Computed values

| formula | system | method | remark | result |
|---|---|---|---|---|
| H interstitial in amorphous In-Ga-Zn-O (In:Ga:Zn = 1:2:1) | 171-atom sample no. 8 | r2SCAN + transition-state theory | a learned potential made the glass; the activation energy is too high, to judge by measurements | effective activation energy of defect diffusion, charge state +1, 100 to 400 °C 1.39 eV; log10 of the frequency factor D_0 for diffusion in cm²/s, charge +1, 100–400 °C -1.2 |
| interstitial H in amorphous In-Ga-Zn oxide (In:Ga:Zn = 1:1:2) | 162-atom sample no. 3 | HSE06 + transition-state theory with r2SCAN prefactors | a learned potential made the glass; the activation energy is too high, to judge by measurements | effective activation energy of defect diffusion, charge state +1, 100 to 400 °C 0.92 eV; log10 of the frequency factor D_0 for diffusion in cm²/s, charge +1, 100–400 °C -1.8 |
| interstitial H in amorphous In-W-Zn oxide (In:W:Zn = 3:1:2) | mean over samples | HSE06 (relaxed in HSE06) + transition-state theory with r2SCAN prefactors | a learned potential made the glass; the activation energy is too high, to judge by measurements on In-Ga-Zn oxides | effective activation energy of defect diffusion, charge state +1, 100 to 400 °C 1.17 eV |